Calculated properties

DFT (PBEsol) gives CaInAlSe<sub>4</sub> (I-4) (-2% equibiaxial strain in (100)) an energy difference ΔE with respect to the unstrained lattice of 3.714 meV/atom and an average in-plane stress (tensile positive) of -1.087 GPa.
r²SCAN+rVV10 gives Na<sub>4</sub>HgP<sub>2</sub> (R-3m) a computed bandgap of 1.20 eV.
EAM (force field) gives Pd7Au2 (P-31m) a modulus of rigidity (Hill average) of 41.32 GPa, a Young's modulus (Voigt–Reuss–Hill average) of 115.3 GPa, an elastic stiffness constant C<sub>11</sub> of 250.0 GPa, an elastic stiffness constant C<sub>12</sub> of 154.4 GPa, an elastic stiffness constant C<sub>13</sub> of 142.9 GPa and an elastic stiffness constant C<sub>33</sub> of 265.5 GPa.
r²SCAN-L gives SrCaMg2Ag4 (Pmm2) (+2.4% biaxial strain in the (010) plane, other dimensions held) a D(E) averaged from about 0.2 eV below to about 0.2 eV above E<sub>F</sub> of 0.475 states/eV per atom.